DFT results

amorphous In-Ga oxide (In:Ga = 1:5), O atom (of a hydroxyl; neighbours Ga at 1.83 Å (which has 4 O), Ga at 2.07 Å (5 O); H at 0.983 Å; 0.98 Å from the defect) at interstitial H (charge +1; as a hydroxyl; nearest metals Ga at 2.3 Å, Ga at 2.6 Å, Ga at 2.6 Å, Ga at 2.7 Å and Ga at 2.9 Å) by r²SCAN (remark: not checked against measurements; a learned potential made the glass; without the cell's charged background, about 0.2 eV higher per unit of positive charge; with the core hole its sign may differ) => O 1s binding energy shift in the initial-state approximation, relative to the O mean in the pristine film 0.38 eV, defect-induced initial-state shift in the O 1s binding energy of the same atom 1.08 eV
F on O's site in amorphous In-Ga-Zn oxide (In:Ga:Zn = 1:3:6), at an O site originally bonded to Ga at 1.87 Å, Ga at 1.92 Å, Zn at 2.02 Å, In at 2.42 Å by HSE06 (remark: a learned potential made the glass; not checked against measurements; one site in one model; may include the glass's own relaxation; the ion has left its site, so it's more like an interstitial near a neutral vacancy) => (+/-) CTL below the CBM -0.42 eV
gaseous NbF4(NHMe), name: tetrafluoro(methylamido)niobium by binary-encounter-Bethe (BEB) theory on Hartree-Fock orbitals with an ωB97M-V threshold (remark: not checked against measurements; Hartree-Fock's electronic state may differ from DFT's) => total EI cross section (100 eV) 11.4 Å², total EI cross section (200 eV) 10.3 Å², total EI cross section (500 eV) 6.67 Å², total EI cross section (1000 eV) 4.22 Å²
one Fe atom on substrate-free monolayer 1H-MoS2 with a Mo-centred vacancy complex that includes all six S neighbours, three from each face by rev-vdW-DF2 on r2SCAN+rVV10 geometries (remark: the same calculation in r2SCAN+rVV10 missed its lab check; the empty opening is metastable) => E_b at the lowest-energy site, relative to the free atom (positive = bound) 5.88 eV, energy of the lowest-energy site referenced to the adatom on the pristine sheet -3.59 eV
the aqueous cleavage of the Si-O bond of SiH3-OSiH3 (a cluster model of hydrogen silsesquioxane) by OH⁻, 3 further explicit waters, etchant at 1 mol/L, associative path by PBE0-D3(BJ)/SMD//B3LYP-D4 (remark: this method missed its lab check; in ωB97M-V/SMD it lies below a neighboring minimum, so is no barrier from that side) => Gibbs energy of activation for TS1 measured from the separated reactants (Si-O formation and H transfer, 25 °C) 30.7 kJ/mol
Cu (Fm-3m), (243) surface, unreconstructed, vicinal to (111) by PBEsol (remark: not checked against measurements) => vacuum work function 4.60 eV; vs lab value: Cu (Fm-3m): work function 4.8 eV (photoelectric)
Cu(acac)2 adsorbed on Al-terminated θ-CuAl2(001) precovered with 3.8 CH3 per nm², 1.83 nm² cell, acac: acetylacetonate by r2SCAN+rVV10//rev-vdW-DF2 (remark: the same calculation in rev-vdW-DF2 missed its lab check on clean surfaces; the surface itself rearranges; it may split as it lands; the search may have missed a lower arrangement of the layer) => E_ad (negative = bound) -4.88 eV
amorphous phase of InGaZnO4 (270 K/ps quench), 24 In atoms, melt-quench model no. 7, without defects by r²SCAN (remark: such values missed their lab check, which had only other elements; a learned potential made the glass) => mean absolute ¹¹⁵In quadrupolar coupling constant C_Q over all sites 206 MHz, site-averaged magnitude of the ¹¹⁵In NMR quadrupolar coupling C_Q (9 sites with 5 O in the first coordination shell) 229 MHz, site-averaged magnitude of the ¹¹⁵In NMR quadrupolar coupling C_Q (13 sites with 6 O in the first coordination shell) 191 MHz
c-C(CH2)CHCHCHCH adsorbed on HfSi(210) with Si termination (cell axes b < c < a) by optB88-vdW//rev-vdW-DF2 (remark: the same calculation in rev-vdW-DF2 missed its lab check on binding energies) => adsorption free energy in the harmonic approximation at 200 °C and 10 Pa -1.01 eV, adsorption free energy in the harmonic approximation at 300 °C and 10 Pa -0.72 eV, adsorption free energy in the harmonic approximation at 400 °C and 10 Pa -0.43 eV
reaction of H3PO4 with Si(OSiH3)3–OH (model compound for SiO2) that cleaves the Si–O linkage in aqueous solution, plus 3 explicit H2O, etchant conc. 1 M, proceeding associatively on a path other than the lowest found by r2SCAN-D4/SMD//B3LYP-D4 (remark: this method missed its lab check) => free energy of activation ΔG_act (25 °C, max. rise from reactants or any prior minimum) 64.7 kJ/mol
w-AlN:In with In at 8.33% of cation sites, (0001) film, +3% epitaxial strain, one Al44In4N48 SQS supercell by LDA (remark: the same calculation in HSE06 missed its lab check) => calculated E_g (counting any defect levels) 3.11 eV
gas-phase dissociative electron attachment e⁻ + EtOH → CH2OH + CH3⁻, parent molecule: ethanol by CCSD(T)//ωB97X-D3(BJ) (remark: not checked against measurements) => 0 K thermochemical threshold energy 3.62 eV
oxygen vacancy (V_O) in amorphous gallium zinc oxide with Ga:Zn = 1:1, mean over 4 sampled sites with 2 Ga + 2 Zn around O, Fermi level at the conduction band bottom, relative to ½O2 by HSE06 (remark: a learned potential made the glass; not checked against measurements) => E_f (q = +2) 4.71 eV
isolated neutral Ni–Sn atom pair, spin treatment: unrestricted, state: lowest found by scalar-relativistic r2SCAN => net number of unpaired electrons at 0.7 Å 2, net number of unpaired electrons at 0.8 Å 2, net number of unpaired electrons at 0.9 Å 2, net number of unpaired electrons at 1 Å 2, net number of unpaired electrons at 1.1 Å 2, net number of unpaired electrons at 1.2 Å 2
reaction of HF with Si(CH3)(OH)2–NHSiH3 (model compound for SiCN) that cleaves the Si–N linkage in aqueous solution, plus 3 explicit H2O, etchant conc. 1 M, proceeding associatively by B3LYP-D4/C-PCM (remark: this method missed its lab check; ωB97M-V's Si-N barriers are far below those from measured etch rates) => G(top) − G(bottom) at 25 °C for the two points that set the ωB97M-V barrier 51.0 kJ/mol
Sb substituted for Si at the (211) twin boundary of C11b-type WSi2, A = 0.85 nm² per solute by PBEsol (remark: not checked against measurements) => Rice-Wang embrittlement energy per solute atom, signed negative for embrittlers and positive for cohesion enhancers, solute not redistributed after cleavage -1.18 eV